DFT results

La<sub>4</sub>N<sub>2</sub>S<sub>3</sub> [C2/c, no. 15], uniaxially strained by +1.5% along [010] by r²SCAN -> static dielectric constant ε<sub>0</sub> 21
Ag2ZnPbO4 [I-4] by SevenNet-0 (machine-learned potential) -> elastic stiffness constant C<sub>11</sub> 86.14 GPa, elastic stiffness constant C<sub>12</sub> 91.96 GPa, elastic stiffness constant C<sub>13</sub> 70.96 GPa, elastic stiffness constant C<sub>33</sub> 71.39 GPa, elastic stiffness constant C<sub>44</sub> 9.81 GPa
CdZnSi<sub>2</sub>SbP<sub>3</sub> [P1, no. 1] by MACE-MPA-0 (machine-learned potential) -> lowest optical phonon frequency at Γ (imaginary shown as negative) 65.35 cm-1
Nb<sub>2</sub>PtS<sub>4</sub>Se<sub>2</sub> [P3m1, no. 156] by rVV10 -> V/N 21 A^3/atom